Within r²SCAN+U, Ca₃Ni₃PdO₈ (space group R3̄m) is found to have a quadrupole coupling size (Ni) of 2.38 MHz and a highest NQR line (Ni) of 1.20 MHz.

Within DFT (r2SCAN), CuPt-ordered InGaP₂ is found to have a quadrupole coupling size (Ga) of 5.90 MHz and a highest NQR line (Ga) of 2.95 MHz.

Within r²SCAN+U, V₂OF₅ (space group P1) is found to have a volume of 12.6 Å³/atom.

Ti₂FeB₂ (space group P4/mbm) was studied in DFT (r2SCAN), where its mean Bader basin volume (Ti) equals 8.6 Å³, its mean Bader basin volume (Fe) equals 12.8 Å³ and its mean Bader basin volume (B) equals 10.6 Å³.